DFT results

[DFT-LDA] Cs2KIrH6 (Fm-3m), (110) face, 12.4 Å thick layer (remark: doubtful: it includes the strain energy of another functional's geometry): surface energy γ = 0.38 J/m^2
[vdW-DF-cx] YZrGe (P4/nmm), (100) surface, 16.5 Å film (remark: doubtful: it includes the strain energy of another functional's geometry): surface energy γ = 1.82 J/m^2
[PET-OMat-S (machine-learned potential)] CoPdZn2 (P4/mmm), (110) face, 6.2 Å thick layer: surface energy γ = 1.40 J/m^2
[r2SCAN meta-GGA] KNa2P (Fm-3m), (110) face, 12.7 Å thick layer: surface energy γ = 0.48 J/m^2
[MEAM (force field)] MnCo4Ni4 (I4/mmm), (100) surface, 7.4 Å film: surface energy γ = 1.94 J/m^2
[HSE06 hybrid DFT] Ir3Pt (R-3m), (11-20) face, 4.1 Å thick layer (remark: doubtful: it includes the strain energy of another functional's geometry): surface energy γ = 2.86 J/m^2
[MACE-MPA-0 (machine-learned potential)] K3InBr4 (I4/mmm), (100) face, 9.8 Å thick layer: surface energy γ = 0.09 J/m^2
[r2SCAN meta-GGA] CoAl (P213), (001) face, 6.8 Å thick layer (remark: doubtful: it includes the strain energy of another functional's geometry): surface energy γ = 2.10 J/m^2
[r2SCAN meta-GGA] Mg5VO6 (C2/m), (010) face, 9.0 Å thick layer: surface energy γ = 2.32 J/m^2
[vdW-DF3-opt1] Cu2SiSe3 (Imm2), (010) face, 11.5 Å thick layer (remark: doubtful: it includes the strain energy of another functional's geometry): surface energy γ = 0.40 J/m^2
[r2SCAN meta-GGA] CuIn2PSe2 (I-4m2), (100) surface, 8.2 Å film: surface energy γ = 0.54 J/m^2
[HSE12s] Ni2CuAl (Pmmm), (110) face, 4.1 Å thick layer (remark: doubtful: it includes the strain energy of another functional's geometry): surface energy γ = 1.68 J/m^2